[r2SCAN+U] Cu4O3 (I41/amd): formation energy per atom = -0.7 eV atom⁻¹
[DFT-r2SCAN] tetragonal WPt3 (I4/mmm): net magnetic moment μ = 0.0 μB per atom
[DFT-r2SCAN] trigonal KNaLa4Ge2Te3 (P3m1): net magnetic moment μ = 0.0 μB per atom
[DFT-r2SCAN] monoclinic Ta4MoCN4 (C2): formation energy per atom = -1.1 eV atom⁻¹
[DFT-r2SCAN] monoclinic W2NiPt3 (C2/m): rigidity modulus = 112 GPa, E = 297 GPa
[DFT-r2SCAN] tetragonal Ta2Pb (P4/nmm): ρ = 13.98 g/cc, atomisation energy per atom = 6.02 eV atom⁻¹, Fermi-level density of states = 0.848 per eV per atom
[r2SCAN+rVV10] triclinic KH2S3 (P-1): net magnetic moment μ = 0.0 μB per atom
[DFT-HSE06] triclinic (CH4)8(CS2) (P1): calculated band gap E_g = 4.8 eV